First-principles data

NaLiSrSiO4 [I-4]
functional: LDA (VWN)
remark: doubtful: it includes the strain energy of another functional's geometry
energy of mixing from Li2SrSiO4 and Na2SrSiO4 in the I-42m structure: -14.36 meV/atom